Computed values

With HSE06 on r2SCAN geometries, we obtain for an In atom (bonded to 6 O; 3.08 Å from the defect) at interstitial H (charge +1; as a hydroxyl; nearest metals In at 2.6 Å, In at 2.8 Å, In at 2.9 Å, In at 2.9 Å and In at 3.1 Å) in non-crystalline In-Zn oxide of metal composition In:Zn = 5:1 (remark: such values missed their lab check, which had only other elements; a learned potential made the glass) a ¹¹⁵In NMR quadrupolar coupling parameter C_Q of 209 MHz. Calculations on an In atom (bonded to 5 O at 2.08 to 2.17 Å) in amorphous oxide with a metal composition of In:Ga:Zn = 10:1:1 (defect-free quenched configuration #7) with r2SCAN with semicore states (remark: such values missed their lab check, which had only other elements; a learned potential made the glass) yield a ¹¹⁵In NMR quadrupolar coupling parameter C_Q of 176 MHz. Calculations on an In atom (bonded to 5 O; 3.59 Å from the defect) at an O vacancy (charge 0; the missing O was bonded to 3 In and 1 Ga; nearest metals Ga at 1.8 Å, In at 2.0 Å, In at 2.0 Å, In at 2.8 Å and In at 3.6 Å) in non-crystalline In-Ga oxide of metal composition In:Ga = 1:2 with LAK on r2SCAN geometries (remark: such values missed their lab check, which had only other elements; a learned potential made the glass) yield a ¹¹⁵In NMR quadrupolar coupling parameter C_Q of 187 MHz. With r2SCAN, we obtain for an In atom (bonded to 5 O; 3.61 Å from the defect) at an O vacancy (charge +2; the missing O was bonded to 2 In and 1 Ga; nearest metals Ga at 2.0 Å, In at 2.0 Å, In at 2.5 Å, In at 3.4 Å and In at 3.4 Å) in non-crystalline In-Ga oxide of metal composition In:Ga = 2:1 (remark: such values missed their lab check, which had only other elements; a learned potential made the glass) a ¹¹⁵In NMR quadrupolar coupling parameter C_Q of -154 MHz and a quadrupole asymmetry parameter η of 0.42. Calculations on an In atom (bonded to 6 O; 3.91 Å from the defect) at an O vacancy holding two H (charge +2; as one H on metal and a hydroxyl; the missing O was bonded to 2 In and 2 Zn; nearest metals In at 2.1 Å, In at 2.2 Å, Zn at 2.6 Å, Zn at 3.1 Å and Zn at 3.2 Å) in amorphous In-Ga-Zn oxide (In:Ga:Zn = 2:1:3) with LAK on r2SCAN geometries (remark: such values missed their lab check, which had only other elements; a learned potential made the glass) yield a ¹¹⁵In NMR quadrupolar coupling parameter C_Q of -213 MHz. Calculations on an In atom (bonded to 5 O and 1 H; to 6 O without the defect; 2.19 Å from the defect) at an O vacancy holding one H (charge +1; as H on metal; the missing O was bonded to 4 In; nearest metals In at 2.0 Å, In at 2.0 Å, In at 2.3 Å, In at 3.6 Å and In at 3.6 Å) in amorphous In-Ga-Zn oxide (In:Ga:Zn = 5:1:3) with HSE06 on r2SCAN geometries (remark: such values missed their lab check, which had only other elements; a learned potential made the glass) yield a ¹¹⁵In NMR quadrupolar coupling parameter C_Q of 358 MHz. With r2SCAN with semicore states, we obtain for an In atom (bonded to 6 O at 2.10 to 2.33 Å) in amorphous oxide with a metal composition of In:Ga:Zn = 2:1:2 (defect-free quenched configuration #7) (remark: such values missed their lab check, which had only other elements; a learned potential made the glass) a ¹¹⁵In NMR quadrupolar coupling parameter C_Q of -225 MHz. Calculations on an In atom (bonded to 5 O; 3.56 Å from the defect) at an O vacancy (charge 0; the missing O was bonded to 3 In; nearest metals In at 1.7 Å, In at 2.1 Å, In at 3.4 Å, In at 3.6 Å and In at 3.8 Å) in amorphous In-Zn oxide (In:Zn = 2:1) with r2SCAN (remark: such values missed their lab check, which had only other elements; a learned potential made the glass; it may ionize in a larger cell) yield a ¹¹⁵In NMR quadrupolar coupling parameter C_Q of -161 MHz and a quadrupole asymmetry parameter η of 0.14. With HSE06 on r2SCAN geometries, we obtain for an In atom (bonded to 6 O; 3.17 Å from the defect) at interstitial H (charge +1; as a hydroxyl; nearest metals Zn at 2.5 Å, Zn at 2.5 Å, In at 2.7 Å, In at 3.0 Å and In at 3.0 Å) in non-crystalline In-Zn oxide of metal composition In:Zn = 1:1 (remark: such values missed their lab check, which had only other elements; a learned potential made the glass) a ¹¹⁵In NMR quadrupolar coupling parameter C_Q of -236 MHz. With HSE06 on r2SCAN geometries, we obtain for an In atom (bonded to 4 O and 1 H; to 5 O without the defect; 1.97 Å from the defect) at an O vacancy holding one H (charge +1; as H on metal; the missing O was bonded to 3 In and 1 Ga; nearest metals In at 2.1 Å, In at 2.1 Å, Ga at 2.4 Å, In at 2.6 Å and In at 3.6 Å) in non-crystalline In-Ga oxide of metal composition In:Ga = 3:1 (remark: such values missed their lab check, which had only other elements; a learned potential made the glass) a ¹¹⁵In NMR quadrupolar coupling parameter C_Q of -215 MHz. Calculations on an In atom (neighbours O at 2.06, 2.07, 2.29, 2.40 and 2.49 Å; H at 1.83 Å; nearest metal Ga at 2.99 Å; 1.83 Å from the defect) at interstitial H (charge -1; as H on metal; nearest metals In at 1.8 Å, In at 2.3 Å, In at 2.7 Å, In at 3.0 Å and Ga at 3.2 Å) in amorphous oxide with a metal composition of In:Ga:Zn = 3:1:1 with LAK on r2SCAN geometries (remark: such values missed their lab check, which had only other elements; a learned potential made the glass; usually not the lowest form at this charge) yield a ¹¹⁵In NMR quadrupolar coupling parameter C_Q of 341 MHz and a quadrupole asymmetry parameter η of 0.81. Calculations on an In atom (bonded to 5 O; 3.86 Å from the defect) at an O vacancy (charge +2; the missing O was bonded to 1 In and 2 Ga; nearest metals In at 1.9 Å, Ga at 2.2 Å, Ga at 2.7 Å, Ga at 3.4 Å and Ga at 3.5 Å) in amorphous oxide with a metal composition of In:Ga:Zn = 3:2:1 with LAK on r2SCAN geometries (remark: such values missed their lab check, which had only other elements; a learned potential made the glass; includes a lasting rearrangement of the glass) yield a ¹¹⁵In NMR quadrupolar coupling parameter C_Q of 265 MHz. Calculations on an In atom (bonded to 6 O; 3.86 Å from the defect) at an O vacancy holding one H (charge -1; as H on metal; the missing O was bonded to 4 Zn; nearest metals Zn at 1.8 Å, Zn at 1.9 Å, Zn at 2.1 Å, Zn at 2.1 Å and Ga at 3.5 Å) in amorphous oxide with a metal composition of In:Ga:Zn = 5:1:6 with HSE06 on r2SCAN geometries (remark: such values missed their lab check, which had only other elements; a learned potential made the glass; it may ionize in a larger cell; metals trap two of the electrons, and in HSE06 such forms are almost never as stable as charge +1) yield a ¹¹⁵In NMR quadrupolar coupling parameter C_Q of 172 MHz. With r2SCAN, we obtain for an In atom (bonded to 6 O; 3.98 Å from the defect) at an O vacancy with one H 2.5 Å away (charge -1; as H on metal; the missing O was bonded to 4 In; the metals nearest to the vacant site are In at 1.9 Å, In at 2.0 Å, In at 2.5 Å, In at 2.7 Å and Ga at 3.6 Å) in low-density amorphous InGaZnO4 (5.53 g/cm³) (remark: such values missed their lab check, which had only other elements; a learned potential made the glass; metals trap two of the electrons, and in HSE06 such forms are almost never as stable as charge +1; includes a lasting rearrangement of the glass) a ¹¹⁵In NMR quadrupolar coupling parameter C_Q of 176 MHz and a quadrupole asymmetry parameter η of 0.54. With LAK on r2SCAN geometries, we obtain for an In atom (bonded to 6 O; 3.61 Å from the defect) at interstitial H (charge -1; as H on metal; nearest metals Ga at 1.6 Å, In at 2.8 Å, In at 3.1 Å, In at 3.3 Å and Ga at 3.3 Å) in amorphous In-Ga-Zn oxide (In:Ga:Zn = 4:1:1) (remark: such values missed their lab check, which had only other elements; a learned potential made the glass; usually not the lowest form at this charge) a ¹¹⁵In NMR quadrupolar coupling parameter C_Q of 143 MHz. With HSE06 on r2SCAN geometries, we obtain for an In atom (bonded to 5 O; 2.85 Å from the defect) at an O vacancy holding one H (charge -1; as H on metal; the missing O was bonded to 2 In, 1 Ga and 1 Zn; nearest metals In at 1.7 Å, Zn at 2.2 Å, Ga at 2.3 Å, In at 3.1 Å and Ga at 3.4 Å) in amorphous In-Ga-Zn oxide (In:Ga:Zn = 2:3:1) (remark: such values missed their lab check, which had only other elements; a learned potential made the glass; it may ionize in a larger cell; metals trap two of the electrons, and in HSE06 such forms are almost never as stable as charge +1) a ¹¹⁵In NMR quadrupolar coupling parameter C_Q of -229 MHz.